Calculations on a nanosheet of tetragonal ZrOTe (space group P4/nmm) (1 layer) with rVV10 yield a mean electron mass of 1.37 m_e.
With r2SCAN, we obtain for Sr2NiF6 (space group P-3m1) (remark: doubtful) a mean electron mass of 4.91 m_e.
With HSE06+D3(BJ), we obtain for a sheet of WSTe (space group Imm2) (1 layer) a mean electron mass of 0.36 m_e.
Calculations on monoclinic KMgCsTe2 (space group C2/m) with EV93 yield a mean electron mass of 0.31 m_e.
Calculations on monoclinic K2IBr3 (space group C2/m) with HSE06 yield a mean electron mass of 0.80 m_e.
Calculations on trigonal Al4PAs3 (space group P3m1) with SCAN+rVV10 yield a mean electron mass of 0.35 m_e.
With PBEsol, we obtain for tetragonal Zn3BeS4 (space group I-42m) a mean electron mass of 0.22 m_e.
With r²SCAN+D3(BJ), we obtain for Hf2SnS5Se (space group Cm) a mean electron mass of 0.53 m_e.
With TM, we obtain for monoclinic Sn4TiS8Se2 (space group C2/m) a mean electron mass of 1.13 m_e.
Calculations on tetragonal Cs2TeCl4Br2 (space group I4/mmm) with r²SCAN+SOC yield a mean electron mass of 0.77 m_e.
Calculations on rhombohedral CsIBr2 (space group R-3m) with PBEsol+D3(BJ) yield a mean electron mass of 0.71 m_e.
Calculations on tetragonal CdCs2GeTe4 (space group I-42m) with HISS+SOC yield a mean electron mass of 0.43 m_e.